Calculated properties

Crystal, Case, Theory, Remark, Result
amorphous GaZnO_x (Ga/Zn = 1/1), "Zn atom (with a share of the trapped electrons; neighbours O at 2.00, 2.09 and 2.17 Å; nearest metal Ga at 2.44 Å; 5.45 Å from the defect) at an O vacancy holding one H (charge -1; as H on metal; the missing O was bonded to 2 Ga and 1 Zn; nearest metals Zn at 1.7 Å, Ga at 1.9 Å, Zn at 2.5 Å, Zn at 3.0 Å and Ga at 3.1 Å)", LAK on r2SCAN geometries, such values missed their lab check; a learned potential made the glass; metals trap two of the electrons; includes a lasting rearrangement of the glass, quadrupole coupling C_Q of ⁶⁷Zn -22.0 MHz; field-gradient asymmetry η 0.29
non-crystalline In–Ga–Zn oxide with [In]:[Ga]:[Zn] = 2:1:3, "Zn atom (bonded to 4 O; 3.47 Å from the defect) at an O vacancy (charge +2; the missing O was bonded to 2 In and 2 Zn; nearest metals Zn at 2.1 Å, In at 2.3 Å, In at 2.3 Å, Zn at 2.4 Å and Zn at 3.5 Å)", LAK on r2SCAN geometries, such values missed their lab check; a learned potential made the glass, quadrupole coupling C_Q of ⁶⁷Zn 34.3 MHz
amorphous Ga-Zn oxide (Ga:Zn = 1:5), "Zn atom (bonded to 4 O; 3.03 Å from the defect) at interstitial H (charge +1; as a hydroxyl; nearest metals Ga at 2.5 Å, Zn at 2.6 Å, Zn at 2.9 Å, Zn at 2.9 Å and Zn at 3.0 Å)", LAK on r2SCAN geometries, such values missed their lab check; a learned potential made the glass, quadrupole coupling C_Q of ⁶⁷Zn 24.8 MHz
amorphous InZnO_x (In/Zn = 1/3), "Zn atom (bonded to 4 O at 1.94 to 2.19 Å), quenched, defect-free, sample ID 5", r2SCAN with semicore states, such values missed their lab check; a learned potential made the glass, quadrupole coupling C_Q of ⁶⁷Zn 37.3 MHz
amorphous InZnO_x (In/Zn = 1/2), "Zn atom (bonded to 5 O; 3.56 Å from the defect) at interstitial H (charge -1; as a hydroxyl; nearest metals In at 2.5 Å, In at 2.6 Å, In at 2.8 Å, In at 2.9 Å and In at 3.3 Å)", HSE06 on r2SCAN geometries, "such values missed their lab check; a learned potential made the glass; metals trap two of the electrons, and in HSE06 such forms are almost never as stable as charge +1; includes a lasting rearrangement of the glass", quadrupole coupling C_Q of ⁶⁷Zn 11.9 MHz
non-crystalline In–Ga–Zn oxide with [In]:[Ga]:[Zn] = 1:3:2, "Zn atom (neighbours O at 1.97, 2.02 and 2.12 Å; H at 1.61 Å; nearest metal Ga at 2.86 Å; 1.61 Å from the defect) at an O vacancy holding two H (charge 0; as two H on metals; the missing O was bonded to 1 Ga and 3 Zn; nearest metals Zn at 1.7 Å, Zn at 2.0 Å, Ga at 2.3 Å, Zn at 2.9 Å and Ga at 3.2 Å)", HSE06 on r2SCAN geometries, "such values missed their lab check; a learned potential made the glass; the sign means little, as η is near 1", quadrupole coupling C_Q of ⁶⁷Zn -22.6 MHz; field-gradient asymmetry η 0.93
amorphous InZnO_x (In/Zn = 1/5), "Zn atom (bonded to 4 O; 2.74 Å from the defect) at interstitial H (charge +1; as a hydroxyl; nearest metals Zn at 2.4 Å, Zn at 2.4 Å, Zn at 2.5 Å, In at 2.7 Å and Zn at 2.7 Å)", HSE06 on r2SCAN geometries, such values missed their lab check; a learned potential made the glass, quadrupole coupling C_Q of ⁶⁷Zn 13.0 MHz
amorphous GaZnO_x (Ga/Zn = 1/2), "Zn atom (with a share of the trapped electrons; neighbours O at 2.05, 2.07 and 2.12 Å; nearest metal Zn at 2.38 Å; 1.41 Å from the defect) at an O vacancy with one H 4.0 Å away (charge -1; as H on metal; the missing O was bonded to 1 Ga and 2 Zn; the metals nearest to the vacant site are Zn at 1.4 Å, Zn at 1.7 Å, Ga at 2.1 Å, Ga at 3.1 Å and Zn at 3.2 Å)", HSE06 on r2SCAN geometries, "such values missed their lab check; a learned potential made the glass; metals trap two of the electrons, and in HSE06 such forms are almost never as stable as charge +1", quadrupole coupling C_Q of ⁶⁷Zn 15.1 MHz; field-gradient asymmetry η 0.36
non-crystalline In–Ga–Zn oxide with [In]:[Ga]:[Zn] = 1:3:6, "Zn atom (bonded to 4 O; 3.61 Å from the defect) at interstitial H (charge -1; as a hydroxyl; nearest metals Zn at 2.5 Å, Ga at 2.5 Å, Zn at 2.5 Å, Ga at 2.7 Å and Zn at 3.0 Å)", r²SCAN, "such values missed their lab check; a learned potential made the glass; metals trap two of the electrons, and in HSE06 such forms are almost never as stable as charge +1; includes a lasting rearrangement of the glass", quadrupole coupling C_Q of ⁶⁷Zn -20.7 MHz; field-gradient asymmetry η 0.49